Calculated properties

Co₃Ga₂In₂ (R-3m) by SOGGA (remark: doubtful: it includes the strain energy of another functional's geometry) → E_form -0.1 eV atom⁻¹
AgAsCuO₃ (Pc) by DFT-r2SCAN → E_form -0.8 eV atom⁻¹
BaNa₂S₃SeSi (P1) by DFT-r2SCAN → E_form -1.5 eV atom⁻¹
P₂Zn (Pna2₁) by DFT-r2SCAN → E_form -0.3 eV atom⁻¹ [observed: P2Zn (phase not stated): formation enthalpy = -24.3 kcal/mol (298 K)]
CdSe₂Sn₂Te (I4/mmm) by OFR2 → E_form -0.4 eV atom⁻¹
POFCl2 (P21/c) by r2SCAN+D3(BJ) → E_form -1.7 eV atom⁻¹
CdO₆TiW (P-31c) by DFT-PBEsol → E_form -2.3 eV atom⁻¹
full-Heusler MnPd₂Sb by DFT (LDA) (remark: doubtful: it includes the strain energy of another functional's geometry) → E_form -0.2 eV atom⁻¹
CuIr₂Zr₃ (Cmmm) by DFT-PBEsol → E_form -0.6 eV atom⁻¹
Cd₃SSe₂TeZn (Amm2) by DFT-HSE06 → E_form -0.7 eV atom⁻¹
Al₅Sb₃Te₃ (Pmm2) by DFT-HSE06 → E_form -0.4 eV atom⁻¹
AuS₃SnY (Cmcm) by WC (remark: doubtful: it includes the strain energy of another functional's geometry) → E_form -1.1 eV atom⁻¹
HfO₈Ta₃ (I4/mmm) by DFT-PBEsol → E_form -2.7 eV atom⁻¹
Co₂Fe₃Mn₂ (Cm) by N12 (remark: doubtful: it includes the strain energy of another functional's geometry) → E_form 0.1 eV atom⁻¹
Sc2TiN3 (Cmmm) by SevenNet-0 (machine-learned potential) → E_form -1.9 eV atom⁻¹
GeSe₂Sn₂Te (Fmm2) by BEEF-vdW (remark: doubtful: it includes the strain energy of another functional's geometry) → E_form -0.3 eV atom⁻¹
Ge₃NiPt₂Zr₃ (P3m1) by DFT (LDA) (remark: doubtful: it includes the strain energy of another functional's geometry) → E_form -1.0 eV atom⁻¹
CuSeF (C2/m) by DFT-r2SCAN (remark: doubtful: it includes the strain energy of another functional's geometry) → E_form -0.8 eV atom⁻¹
CaNO₂Ta (P4mm) by SCAN → E_form -2.6 eV atom⁻¹
Al₃Cu₂RhSc₃ (P-62m) by DFT-r2SCAN → E_form -0.6 eV atom⁻¹
Lu₃NZn (P4/mmm) by WC → E_form -0.9 eV atom⁻¹
Fe₅PdPt₄ (Pmmm) by AM05 (remark: doubtful: it includes the strain energy of another functional's geometry) → E_form -0.2 eV atom⁻¹
AlFe₂Mn (I4/mmm) by DFT-PBEsol (remark: doubtful) → E_form -0.2 eV atom⁻¹
BaSrCo2Rh4In8 (P2/m) by DFT-PBEsol → E_form -0.3 eV atom⁻¹
GeIn₂MgO₅ (P3m1) by DFT-HSE06 (remark: doubtful: it includes the strain energy of another functional's geometry) → E_form -1.5 eV atom⁻¹
BrCl₃Cs₂Yb (Cmcm) by MACE-MPA-0 (machine-learned potential) → E_form -2.3 eV atom⁻¹
L10 RhV by optB88-vdW (remark: doubtful: it includes the strain energy of another functional's geometry) → E_form -0.4 eV atom⁻¹
Ba2OsBiO6 (R-3) by DFT-r2SCAN → E_form -2.1 eV atom⁻¹
AsLu₈PS₄ (Amm2) by DFT-PBEsol → E_form -1.5 eV atom⁻¹
AlTe₆Ti₃ (R-3) by PET-OMat-S (machine-learned potential) → E_form -0.6 eV atom⁻¹
CoLaNi₄ (Cmmm) by DFT-r2SCAN → E_form -0.2 eV atom⁻¹ [observed: CoLaNi4 (CaCu5 type, P6/mmm): formation enthalpy = -147.3 kJ/mol (298 K)]
InSc₃Zn₂ (P4/mmm) by DFT-r2SCAN → E_form -0.5 eV atom⁻¹